First-principles data

1. slab model of the orthorhombic Pca21 HfO₂ (111) surface (free-standing, 5 cation layers), polar axis c, 1×2 cell, with 3 × (OH⁻ added on the positive face and H⁺ added on the negative face) per 90 Å² cell: r2SCAN on r2SCAN+rVV10 geometries (remark: not checked against measurements; sensitive to the arrangement of H) E_vac(P+ face) − E_vac(P− face) 0.85 eV
2. slab model of the orthorhombic Pca21 Hf₀.₅Zr₀.₅O₂ (100) surface (free-standing, 6 cation layers), polar axis c, Hf and Zr in alternate planes, with 1 HF taken up on each face per 26 Å² cell: r2SCAN+rVV10 (remark: not checked against measurements; sensitive to the arrangement of H) E_vac(P+ face) − E_vac(P− face) -0.22 eV, IP − IP_bare (each from the bulk valence band edge and averaged over both faces) 0.14 eV
3. slab model of the orthorhombic Pca21 ZrO₂ (111) surface (free-standing, 6 cation layers), polar axis c, 1×2 cell, with 2 × (OH⁻ added on the positive face and H⁺ added on the negative face) per 92 Å² cell: r2SCAN+rVV10 (remark: not checked against measurements; sensitive to the arrangement of H) E_vac(P+ face) − E_vac(P− face) 0.26 eV, IP − IP_bare (each from the bulk valence band edge and averaged over both faces) -0.86 eV
4. freestanding (0001)-oriented film of wurtzite AlN (P63mc, 10 cation layers thick), 2×2 cell, with 3 × (OH⁻ added on the positive face and H⁺ added on the negative face) per 33 Å² cell: PBEsol on r2SCAN+rVV10 geometries (remark: not checked against measurements; sensitive to the arrangement of H) E_vac(P+ face) − E_vac(P− face) 2.64 eV